Calculated properties

AlB2-type TaB2 (P6/mmm, #191); BEEF-vdW, with its ensemble's spread; heat of formation: -0.7 eV/atom; vs expt.: formation enthalpy = -209.3 kJ/mol, or -0.7231 eV/atom (298 K)
post-perovskite CaIrO3; LAK; heat of formation: -2.0 eV/atom
TmAu2 (I4/mmm, #139); vdW-DF2; heat of formation: -0.9 eV/atom
3C-AlN; vdW-DF-cx; heat of formation: -1.5 eV/atom; vs expt.: AlN (hexagonal, P63mc): formation enthalpy = -318 kJ/mol (298 K)